According to r2SCAN, Hf3Li2N4(0001) (space group R-3m) has a surface energy per unit area of 0.38 J/m2. At the r2SCAN level, AlCsO2(310) (space group I4/mmm) shows a surface energy per unit area of 0.74 J/m2.